[r2SCAN with HSE06 band edges] Al6Ca4O13 [I-43m], Ca_{i} defect (remark: further charges may be stable): unpaired electrons (charge +2) = 0.00, unpaired electrons (charge +1) = 1
[r2SCAN+rVV10 with HSE06 band edges] InKBr3 [P-3], Te_{Br} defect, site 6g at 0.09 0.39 0.12: zero phonon line (electron capture at charge 0) = 1.32 eV, relaxation energy (electron capture at charge 0) = 0.65 eV, mean phonon energy (electron capture at charge 0) = 15 meV, lower bound on the Huang Rhys factor (electron capture at charge 0) = 43.5, classical barrier to nonradiative capture (electron capture at charge 0) = 0.17 eV, emission peak if radiative (electron capture at charge 0) = 0.67 eV
[r2SCAN with HSE06 band edges] TmRbP4O12 [P21/c], V_{Rb} defect (remark: further charges may be stable; 4f levels left out): transition level above valence band (0/-1) = 1.73 eV, transition level below conduction band (0/-1) = 5.85 eV
[PBE0] beta-Ga2O3 [C2/m], Fe_{Ga}–Li_{i} pair: binding energy (positive if they attract) (Fe_Ga(+1) + Li_i(+1) → Fe_Ga–Li_i(+2)) = -0.30 eV, binding energy (positive if they attract) (Fe_Ga(0) + Li_i(+1) → Fe_Ga–Li_i(+1)) = 0.03 eV, binding energy (positive if they attract) (Fe_Ga(-1) + Li_i(+1) → Fe_Ga–Li_i(0)) = 0.71 eV